Computed values

compound	space group	system	functional	result
hexagonal SiSbAsO$_7$	P6$_3$, no. 173	at a pressure of 5 GPa	DFT-PBE	directionally averaged hole effective mass (harmonic mean) 2.154 m₀
rhombohedral FeBiLaScO$_6$	R3, no. 146	-	DFT-HSE06	maximum site-projected spin moment 4.185 μ_B